First-principles data

compound  symmetry  case  theory  result
trigonal nickel diselenide (NiSe₂)  P3̄m1  under biaxial strain of +1.2% in the (0001) plane  vdW-DF-cx  density of electronic states g(E) within roughly 0.2 eV on either side of the Fermi level 0.505 states/eV per atom; mean Fermi velocity ⟨vF⟩ 4.939 10⁵ m/s; strain-induced change in total energy 2.835 meV per atom; average in-plane stress (tensile positive) 2.030 GPa
tetragonal Hf₃Mo₂Pd  P4/mmm  -  PBEsol  density of electronic states g(E) within roughly 0.2 eV on either side of the Fermi level 0.922 states/eV per atom; modulus of rigidity (Hill average) 59.92 GPa; Hill-averaged Young's modulus 161.0 GPa; C11 253.9 GPa; C12 140.8 GPa; C13 122.2 GPa
orthorhombic TiW₂Co  Imm2  -  r²SCAN  density of electronic states g(E) within roughly 0.2 eV on either side of the Fermi level 0.656 states/eV per atom; mean Fermi velocity ⟨vF⟩ 3.858 10⁵ m/s; spin polarisation in the vicinity of the Fermi level 10.51 %; maximum local spin moment 1.672 μB
rhombohedral InAu₂Sb  R3̄m  +0.8% [11̄00] uniaxial strain  HSE06  density of electronic states g(E) within roughly 0.2 eV on either side of the Fermi level 0.389 states/eV per atom; mean Fermi velocity ⟨vF⟩ 12.20 10⁵ m/s; strain-induced change in total energy -0.061 meV per atom; uniaxial stress σ (positive in tension) -0.042 GPa
BaPdN  P42/mmc  -  HSE06  density of electronic states g(E) within roughly 0.2 eV on either side of the Fermi level 0.337 states/eV per atom
cubic Ni₃SnN  Pm3̄m  -  optB88-vdW  density of electronic states g(E) within roughly 0.2 eV on either side of the Fermi level 0.828 states/eV per atom
orthorhombic Ta₅Zr  Cmmm  using the Ta₅Nb cell parameters  r²SCAN  density of electronic states g(E) within roughly 0.2 eV on either side of the Fermi level 1.397 states/eV per atom
trigonal Ti₃S₂Se₂Te₂  P3m1  -  HISS  density of electronic states g(E) within roughly 0.2 eV on either side of the Fermi level 0.208 states/eV per atom
tetragonal Ti₂CoAl₃  P4/mmm  -  r2SCAN+SOC  density of electronic states g(E) within roughly 0.2 eV on either side of the Fermi level 0.722 states/eV per atom
hexagonal hafnium diboride  -  -1% [11̄00] uniaxial strain  PBEsol  density of electronic states g(E) within roughly 0.2 eV on either side of the Fermi level 0.092 states/eV per atom; strain-induced change in total energy 1.806 meV per atom; uniaxial stress σ (positive in tension) -6.023 GPa
hexagonal Os₂B₃  P6₃/mmc  -  LAK  density of electronic states g(E) within roughly 0.2 eV on either side of the Fermi level 0.168 states/eV per atom
tetragonal BaCu₂GaS₄  I4̄2m  -  MS-PBEl  density of electronic states g(E) within roughly 0.2 eV on either side of the Fermi level 0.475 states/eV per atom
monoclinic TaNbCTe₂  C2/m  -  HSE06+D3(BJ)  density of electronic states g(E) within roughly 0.2 eV on either side of the Fermi level 0.150 states/eV per atom
Ga3NPSb  P3m1  -  rVV10  density of electronic states g(E) within roughly 0.2 eV on either side of the Fermi level 0.168 states/eV per atom
trigonal HfZr₃Ge₂N₂  P3m1  -  r²SCAN  density of electronic states g(E) within roughly 0.2 eV on either side of the Fermi level 0.381 states/eV per atom
tetragonal AgPt₂Zn  I4̄m2  -  HSE03  density of electronic states g(E) within roughly 0.2 eV on either side of the Fermi level 0.384 states/eV per atom; mean Fermi velocity ⟨vF⟩ 6.726 10⁵ m/s
tetragonal SrAuZn₂Ge  I4mm  using the CaAuZn₂Ge cell parameters  r²SCAN  density of electronic states g(E) within roughly 0.2 eV on either side of the Fermi level 0.277 states/eV per atom; unscreened plasma energy averaged over polarisation directions 5.548 eV; bare in-plane plasma frequency ωp,ab 4.996 eV; free-carrier plasma energy in the c direction 6.515 eV; direction-averaged resistivity scaling figure of merit (ρ0λ) 15.01 10⁻¹⁶ Ω m²; resistivity–mean free path product in the basal plane 16.67 10⁻¹⁶ Ω m²
orthorhombic NbTiSi  Fmmm  -  r2SCAN+SOC  density of electronic states g(E) within roughly 0.2 eV on either side of the Fermi level 0.658 states/eV per atom
cubic CrFe₄Pd  F4̄3m  -  LDA  density of electronic states g(E) within roughly 0.2 eV on either side of the Fermi level 2.247 states/eV per atom; spin polarisation in the vicinity of the Fermi level 28.58 %; maximum local spin moment 2.101 μB
cubic BaSrMg  F4̄3m  -  rSCAN  density of electronic states g(E) within roughly 0.2 eV on either side of the Fermi level 1.667 states/eV per atom; mean Fermi velocity ⟨vF⟩ 2.521 10⁵ m/s
CaAg5Mg  I-4m2  -  PBEsol  density of electronic states g(E) within roughly 0.2 eV on either side of the Fermi level 0.396 states/eV per atom; modulus of rigidity (Hill average) 25.84 GPa; Hill-averaged Young's modulus 69.75 GPa; C11 109.2 GPa; C12 73.01 GPa; C13 47.55 GPa
cubic CoPdSi  F4̄3m  -  PBEsol  density of electronic states g(E) within roughly 0.2 eV on either side of the Fermi level 0.613 states/eV per atom; mean Fermi velocity ⟨vF⟩ 4.486 10⁵ m/s; modulus of rigidity (Hill average) 66.01 GPa; Hill-averaged Young's modulus 178.0 GPa; C11 331.2 GPa; C12 127.9 GPa
hexagonal ScHf₃Zr₂  P6̄2m  -  PBEsol+SOC  density of electronic states g(E) within roughly 0.2 eV on either side of the Fermi level 0.695 states/eV per atom
hexagonal La₂PdCuGe₂  P6̄m2  P = 1.5 GPa  HSE06  density of electronic states g(E) within roughly 0.2 eV on either side of the Fermi level 0.369 states/eV per atom